First-principles data

- perovskite SrHfS3 [Pnma], Sc substituting for Sr, 1 in 8: HSE06 hybrid DFT computed widest band gap in the vicinity of the Fermi level 2.316 eV, computed ε(lowest unoccupied) − ε(highest occupied) 0.000 eV